crystal	space group	theory	result
Sr3YMn2O8	Amm2	r2SCAN+U	ρ × λ (worst axis) 971 ×10⁻¹⁶ Ω m²; transport spin polarization 100 %
orthorhombic Pt2MgCa2	Immm	DFT-r2SCAN	ρ × λ (worst axis) 20.5 ×10⁻¹⁶ Ω m²
CaAgSn	P-6m2	DFT-r2SCAN	ρ × λ (worst axis) 90.9 ×10⁻¹⁶ Ω m²
monoclinic CrCeOS2	C2/m	DFT-r2SCAN	ρ × λ (worst axis) 192 ×10⁻¹⁶ Ω m²; transport spin polarization 100 %
orthorhombic Ni5Fe	Amm2	DFT-r2SCAN	ρ × λ (worst axis) 10.6 ×10⁻¹⁶ Ω m²; transport spin polarization 63 %
orthorhombic In2Ag3Ca	Cmcm	DFT-r2SCAN	ρ × λ (worst axis) 18.9 ×10⁻¹⁶ Ω m²
monoclinic La4SI5	C2/m	r2SCAN+rVV10	ρ × λ (worst axis) 553 ×10⁻¹⁶ Ω m²
Y2Zn17	P63/mmc	DFT-r2SCAN	ρ × λ (worst axis) 21.6 ×10⁻¹⁶ Ω m²
Sc5Au6Al	Immm	DFT-r2SCAN	ρ × λ (worst axis) 26.3 ×10⁻¹⁶ Ω m²
Pd7AuGe2	I4/mmm	DFT-r2SCAN	ρ × λ (worst axis) 15.1 ×10⁻¹⁶ Ω m²
triclinic Co5Fe	P-1	DFT-r2SCAN	ρ × λ (worst axis) 7.97 ×10⁻¹⁶ Ω m²; transport spin polarization 52 %
ScPdAu6	C2/m	DFT-r2SCAN	ρ × λ (worst axis) 16.7 ×10⁻¹⁶ Ω m²
orthorhombic ordered ScGa0.5Al0.5	Pmma	DFT-r2SCAN	ρ × λ (worst axis) 21.3 ×10⁻¹⁶ Ω m²
rhombohedral Sn2Ag2Sc2La	R-3m	DFT-r2SCAN	ρ × λ (worst axis) 29.2 ×10⁻¹⁶ Ω m²
orthorhombic AuY2	Pnma	DFT-r2SCAN	ρ × λ (worst axis) 31.7 ×10⁻¹⁶ Ω m²
tetragonal Sn5Mg3	P4/mmm	DFT-r2SCAN	ρ × λ (worst axis) 16.3 ×10⁻¹⁶ Ω m²
rhombohedral Zn8IrSc3	R3m	DFT-r2SCAN	ρ × λ (worst axis) 79.5 ×10⁻¹⁶ Ω m²
trigonal Th2CH2	P-3m1	DFT-r2SCAN	ρ × λ (worst axis) 25.2 ×10⁻¹⁶ Ω m²
orthorhombic Zn2Y	Imma	DFT-r2SCAN	ρ × λ (worst axis) 18.2 ×10⁻¹⁶ Ω m²
tetragonal IrNi2Ti	P4/mmm	DFT-r2SCAN	ρ × λ (worst axis) 16.8 ×10⁻¹⁶ Ω m²; transport spin polarization -13 %
rhombohedral AgNaCl3	R-3c	DFT-r2SCAN	ρ × λ (worst axis) 31.5 ×10⁻¹⁶ Ω m²
monoclinic MnNiCuTe3	P21/m	r2SCAN+rVV10	ρ × λ (worst axis) 59.3 ×10⁻¹⁶ Ω m²; transport spin polarization 20 %
tetragonal Pt3YAs	I4mm	DFT-r2SCAN	ρ × λ (worst axis) 19.0 ×10⁻¹⁶ Ω m²
tetragonal NbHf2Ge	P4/mmm	DFT-r2SCAN	ρ × λ (worst axis) 16.6 ×10⁻¹⁶ Ω m²
monoclinic SnY4Te2Se	P2/m	r2SCAN+rVV10	ρ × λ (worst axis) 32.2 ×10⁻¹⁶ Ω m²
hexagonal Pd5La	P6/mmm	DFT-r2SCAN	ρ × λ (worst axis) 15.3 ×10⁻¹⁶ Ω m²
Sn3SbAs4	Cmmm	DFT-r2SCAN	ρ × λ (worst axis) 10.5 ×10⁻¹⁶ Ω m²
hexagonal ZnMg14Si	P-6m2	DFT-r2SCAN	ρ × λ (worst axis) 16.2 ×10⁻¹⁶ Ω m²
Chevrel-phase Mo6SrS8	-	DFT-r2SCAN	ρ × λ (worst axis) 95.4 ×10⁻¹⁶ Ω m²; transport spin polarization -17 %
rhombohedral Ag4Sb3Se8	R-3m	r2SCAN+rVV10	ρ × λ (worst axis) 29.1 ×10⁻¹⁶ Ω m²
orthorhombic W6V5Nb	Immm	DFT-r2SCAN	ρ × λ (worst axis) 7.69 ×10⁻¹⁶ Ω m²
LaCo2Ge	P63/mmc	DFT-r2SCAN	ρ × λ (worst axis) 14.2 ×10⁻¹⁶ Ω m²; transport spin polarization 23 %